Formula & Symmetry & Case & Method & Remark & Result \\
\hline
InGaSSe & P3m1 & sheet, 1 layer & HSE06@PBE & doubtful & ionisation energy 6.34 eV \\
C2 Cr1 Mo1 & P6_3/mmc, no. 194 & neutral Mo on the Cr site (Mo_Cr), 32 atoms per supercell & DFT-LDA & - & N(E) within ~0.4 eV of EF 0.367 states/eV per atom \\
C2 Ga1 V1 & P6_3mc, no. 186 & - & PET-MAD-S 1.6 (machine-learned potential) & - & atomic volume 12.0 Å^3/atom \\
MgSnPbBr6 & P312 & - & DFT-LDA & doubtful: it includes the strain energy of another functional's geometry & ΔH_mix relative to MgSn2Br6 (P-31m) and MgPb2Br6 (P-31m) 0.142 meV per atom \\
ordered Ge0.9Si0.1 & R3m, no. 160 & neutral H interstitial (H_i), 40 atoms per supercell & DFT (PBEsol) & - & maximum displacement of a host atom from its unrelaxed position 0.470 angstrom \\
Nb1 S4 Se4 Ti1 W2 & P-6m2, no. 187 & - & PBE+D3(BJ) & - & lattice parameter a 3.290 angstrom; c-axis lattice parameter 24.48 angstrom \\
Bi1 Ga1 Mg4(11-20) surface & R-3m, no. 166 & 9.3 Å thick & DFT (PBEsol) & - & surface energy 0.63 J m⁻² \\
Cd3 Mg2 O6 Zn1 & Cm, no. 8 & - & DFT (PBE) & - & electron band mass 0.15 m₀ \\
ordered Cd0.5Hg0.5Te & - & film, in (11-20) orientation,, approx. thickness: 9 Å, orientation: {110} (parent cubic basis) & HSE06 hybrid DFT & - & ionisation energy 5.51 eV \\
SnSi3 & Fmm2 & (010) surface, 14.5 Å film, hydrogen-capped & optB88-vdW & - & E_vac − E_CBM 3.90 eV \\
Br2 Cl1 Cs1 Ge1(010) surface & Cm, no. 8 & 16.0 Å thick & DFT (PBE) & - & surface energy 0.06 J m⁻² \\
manganese tungsten oxide(001) surface & P2/c, no. 13 & 10.0 Å thick & DFT (PBEsol) & - & maximum site-projected spin moment 4.355 Bohr magnetons \\
calcium subnitride & R-3m, no. 166 & - & DFT (PBE) & - & N(E) within ~0.2 eV of EF 0.289 states/eV per atom; average electron speed at the Fermi level 4.817 10⁵ m/s \\
Al2 C4 Ta3 Ti3 & P-3m1, no. 164 & neutral C vacancy (V_C) (site 1 of 2), 48 atoms per supercell & DFT (PBE) & - & N(E) within ~0.4 eV of EF 0.374 states/eV per atom \\
β-indium(II) selenide & - & neutral In vacancy (V_In), 32 atoms per supercell & HSE06 hybrid DFT & - & calculated HOMO-LUMO energy gap ΔEHL 0.000 eV \\
Au1 Cd1 & R-3m, no. 166 & neutral Cd vacancy (V_Cd), supercell size: 32 atoms, chemical potential limit: Au-rich & DFT (PBEsol) & - & formation energy 0.37 eV \\